Computed values

compound  space group  system  theory  remark  result
grain-boundary Ge in bcc W, S3 (112)[1-10] symmetric tilt boundary  -  substituting for W 1.4 Å from the boundary plane, one solute atom per 0.74 nm²  r2SCAN  this method missed its lab check  E_seg vs. substitutional solute in bulk W (E_seg < 0: segregation favored) -0.51 eV
amorphous SiO2 with 4.1 OH/nm²  -  band of the rock of CH3 bonded to C (mixed with the N-C stretch of CH2 bonded to C and N; C-C stretch of CH3 bonded to C; the 2nd highest in wavenumber of 3 such; one mode per cell) at the reacting site before the step O-H* + O-Hf(NEtMe)3* → (O)2Hf(NEtMe)2* + HNEtMe (earlier: Hf(NEtMe)4 binds at O-H and loses NEtMe as HNEtMe), 1.5 nm² cell  PBEsol  such values missed their lab check in r2SCAN+rVV10; one small patch, and a learned potential made the glass  harm. freq. 879 cm^-1
silicon (Si)  -  Zn_{Si}–Cr_{i} complex, charge 0, spin 2, about Cs symmetry, nucleus: Cr with 1 Zn at 2.45 Å and 9 Si at 2.54 to 2.84 Å, part of the defect and with the most spin  r²SCAN on HSE06 geometries  -  site spin magnetisation (Voronoi-cell integration) 3.488 electrons
gaseous SbMe2(NiPr2)  -  name: (diisopropylamido)dimethylantimony  ωB97X-D3(BJ)  -  Sb–C interatomic distance (central atom to ligand) 2.144 Å; Sb–N distance 2.013 Å; θ_C-Sb-C 94 °; smallest angle between Sb–C and Sb–N bonds at the same Sb atom 97 °; widest angle at antimony between Sb–C and Sb–N bonds 99 °
HCOOH* decomposition to COOH* + H* over Rh(211) in the presence of coadsorbed ethylcyclopentadienyl (EtCp) at 1.7 nm⁻²  -  1.78 nm² cell  harmonic transition-state theory on r²SCAN+rVV10//rev-vdW-DF2  the same calculation in rev-vdW-DF2 missed its lab check on clean surfaces' barriers; any barrier to entering the layer is left out; the slab's lower magnetic state isn't used  log10 γ (reaction probability per gas-phase collision with the surface, no blocking by the layer, 300 °C) 0.0
bixbyite indium oxide  #206  C_{O}, net spin 0 μB at charge +6 and 1 μB at charge +5  DD-r²SCAN  it has rearranged away from the named sites; one charge is never the lowest (negative U); an unsure charge correction; such values missed their lab check  lattice relaxation energy in charge state +6, starting from the relaxed structure of charge state +5 0.84 eV; S_HR in charge state +6, from the geometry of charge state +5 32; effective mode energy in charge state +6, one-dimensional +6/+5 configuration coordinate 22 meV; effective mode energy in charge state +5, one-dimensional +6/+5 configuration coordinate 18 meV
amorphous multicomponent oxide with In, Ga and Zn cations in a mole ratio of 4:1:1  -  In atom (bonded to 6 O; 3.51 Å from the defect) at an O vacancy (charge +2; the missing O was bonded to 2 In and 1 Ga; nearest metals In at 2.5 Å, Ga at 2.6 Å, In at 2.6 Å, In at 3.2 Å and In at 3.5 Å)  r2SCAN  not checked against measurements; a learned potential made the glass; without the cell's charged background, about 0.2 eV higher per unit of positive charge; with the core hole its sign may differ  initial-state chemical shift of the In 1s binding energy from its mean in the defect-free film -0.14 eV; In 1s binding energy shift in the initial-state approximation, relative to the same atom without the defect -0.11 eV
gas-phase abstraction Nb((CH3)3CN)(N(CH3)2)3 + OH → Nb(CH3C(CH2)(CH3)N)(N(CH3)2)3 + H2O  -  -  ωB97M-V//ωB97X-D3(BJ)  -  κ_Eckart (highest TS, 100 °C) 1; κ_Eckart (highest TS, 200 °C) 1; κ_Eckart (highest TS, 300 °C) 1; κ_Eckart (highest TS, 400 °C) 1